First-principles data

compound	symmetry	system	method	remark	result
GaP (gallium phosphide)	-	Be on the Ga site, lowest formation energy configuration for each q	DD-r²SCAN	not checked against measurements	triply degenerate eigenvalue of the elastic dipole tensor (q = -1, EF = Ev, > 0 for dilatation of the crystal) -6.2 eV
bcc Fe	Im-3m	Pd on Fe's site	RPBE	this method missed its lab check	triply degenerate eigenvalue of the elastic dipole tensor (> 0 for dilatation of the crystal) 10.1 eV